| Crystal | Space group | Case | Method | Remark | Result |
|---|---|---|---|---|---|
| clean monoclinic HfO2(001) surface | - | F atom (bonded to Si, and to Hf of the surface; F-Si 1.71 Å, F-surface Hf 2.20 Å) of intact adsorbed SiF4, adsorption density 0.95 nm⁻² | r2SCAN on r2SCAN+rVV10 geometries | the surface is metastable, as it has a lower form; at best metastable, as a reacted form is lower; a bond of the surface opens | Bader charge of F (ground state) -0.83 e; Bader charge of F (with the core hole, counting its charge) -0.05 e; adsorbate's gain of Bader electrons with the core hole (which overstates the charge transfer) 0.17 |
| bare Rh(111) surface | - | F atom (in F4W; bonded to W; one of 4 alike) of the adsorbed product of the step WF5* → WF4* + F* (earlier: WF6 dissociates at its bond to F), adsorption density 1.01 nm⁻² | r2SCAN on r2SCAN+rVV10 geometries | the product may have lower forms | Bader charge of F (ground state) -0.61 e; Bader charge of F (with the core hole, counting its charge) 0.02 e; adsorbate's gain of Bader electrons with the core hole (which overstates the charge transfer) 0.74 |
| clean β-Ga2O3(010) surface | - | F atom (in F5W; bonded to W; F-W 1.86 Å) of reacted WF6 (split into F5W (on Ga and O) and F (on Ga)), adsorption density 0.73 nm⁻² | r2SCAN on r2SCAN+rVV10 geometries | the surface is metastable, as it has a lower form; other products may be lower | Bader charge of F (ground state) -0.56 e |
| clean Ge(100)-p(2×2) surface with asymmetric dimers | - | F atom (bonded to W, and to Ge of the surface) of intact adsorbed WF6, adsorption density 0.78 nm⁻² | r2SCAN on r2SCAN+rVV10 geometries | partly dissociated, with a bond stretched by over 18% | Bader charge of F (ground state) -0.71 e; Bader charge of F (with the core hole, counting its charge) -0.04 e; adsorbate's gain of Bader electrons with the core hole (which overstates the charge transfer) 0.29 |
| 4H-silicon carbide | - | F-on-C substitution paired with a Ti-on-Si substitution (F_C–Ti_Si), 4H polytype, charge -1, on the C site with 4 Si at 1.89 Å and the Si site with 4 C at 1.89 to 1.90 Å, atom: F with 1 Si at 1.60 Å and 1 Ti at 2.04 Å, part of the defect | r2SCAN | - | Bader charge of F (ground state) -0.92 e |
| bare Cu(111) surface | - | F atom (bonded to Si; one of 3 alike) of intact adsorbed SiF3, adsorption density 1.14 nm⁻² | r2SCAN on r2SCAN+rVV10 geometries | - | Bader charge of F (ground state) -0.86 e; Bader charge of F (with the core hole, counting its charge) -0.06 e; adsorbate's gain of Bader electrons with the core hole (which overstates the charge transfer) 0.55; range of the initial-state F 1s shifts over the like atoms (highest less lowest) 0.17 eV |
| bare Al(111) | - | F atom (in F5W; bonded to W, and to Al of the surface; one of 3 alike) of the adsorbed product of the step WF6 → WF5* + F*, coverage 0.91 per nm² | r2SCAN on r2SCAN+rVV10 geometries | the product may have lower forms | Bader charge of F (ground state) -0.81 e; Bader charge of F (with the core hole, counting its charge) -0.09 e; adsorbate's gain of Bader electrons with the core hole (which overstates the charge transfer) 0.65; range of the initial-state F 1s shifts over the like atoms (highest less lowest) 0.40 eV |
| zircon (ZrSiO4) | - | F-on-O substitution paired with an Y-on-Zr substitution (F_O–Y_Zr), charge 0, atom: F with 1 Si at 1.66 Å, 1 Y at 2.33 Å and 1 Zr at 2.49 Å, part of the defect | r2SCAN | - | Bader charge of F (ground state) -0.87 e |
| hydroxylated (0001) surface of hexagonal La2O3 with 10.0 OH groups per nm² | - | F atom (in F5W; bonded to W; F-W 1.87 Å) of the adsorbed product of the step O-H* + WF6 → O-WF5* + HF, adsorption density 0.83 nm⁻² | r2SCAN on r2SCAN+rVV10 geometries | one of several forms of this termination; the surface is metastable, as it has a lower form; the product may have lower forms | Bader charge of F (ground state) -0.62 e |
| α-calcium fluoride | - | La-on-Ca substitution paired with a Ca monovacancy (La_Ca–V_Ca), q = -1 | r2SCAN | - | Bader charge of F (one atom 1.5 Å from the defect's centre) -0.81 e; Bader charge of F (one atom 1.6 Å from the defect's centre) -0.81 e; Bader charge of F (mean over 4 atoms 3.1 Å from the defect's centre) -0.83 e; Bader charge of F (mean over 4 atoms 3.2 Å from the defect's centre) -0.83 e; Bader charge of F (mean over 2 atoms 4.1 Å from the defect's centre) -0.84 e; Bader charge of F (mean over 2 atoms 4.3 Å from the defect's centre) -0.83 e |
| RuTi | Pm-3m | F interstitial (F_i), most stable position, F coordination: 2 Ru + 4 Ti | r2SCAN | - | Bader charge of F -0.82 e; Bader volume of F 7.7 Å³ |
| bare, unpassivated (110) GaAs | - | F atom (in F3S, which has no bond to the surface; bonded to S; F-S 1.53 Å) of reacted SF6 (split into F3S (with no bond to the surface) and 3 × F (on Ga)), adsorption density 0.74 nm⁻² | r2SCAN on r2SCAN+rVV10 geometries | other products may be lower; less sure, as electrons probably drifted into a level that the hole pulls down; a charge-transfer final state, so the main line may lie higher | Bader charge of F (with the core hole, counting its charge) 0.03 e; adsorbate's gain of Bader electrons with the core hole (which overstates the charge transfer) 0.56 |
| Ru(0001)-(2×2) with 0.25 ML of O in hcp sites | - | F atom (bonded to C, and to Ru of the surface) of intact adsorbed CF2, adsorption density 0.99 nm⁻² | r2SCAN on r2SCAN+rVV10 geometries | at best metastable, as a reacted form is lower | Bader charge of F (ground state) -0.64 e; Bader charge of F (with the core hole, counting its charge) 0.01 e; adsorbate's gain of Bader electrons with the core hole (which overstates the charge transfer) 0.62 |